Computed values

amorphous SiO2 dried to 1.4 free OH per nm², with strained Si atoms exposed, reaction O-H* + Ru(tmm)(CO)3 → O-Ru(CO)3(tmm·H)* (Ru(tmm)(CO)3 = tricarbonyl(trimethylenemethane)ruthenium) at a full inhibitor layer of aniline (bound by aniline → C6H6N* + H*; 1.4 per nm²), less one molecule per cell,, 1.45 nm² cell, gas at 10 Pa by transition-state theory on optB88-vdW//r2SCAN+rVV10 (remark: not checked against measurements; one patch of a glass that a learned potential made; the product can fall back, so it assumes a further step that takes 1 s; the slab has a lower form; with estimated vibrations) -> log10 of the net rate per site in s⁻¹ at 150 °C, ignoring competing reactions -4.0, log10 of the net rate per site in s⁻¹ at 250 °C, ignoring competing reactions -4.2, log10 of the net rate per site in s⁻¹ at 350 °C, ignoring competing reactions -5.7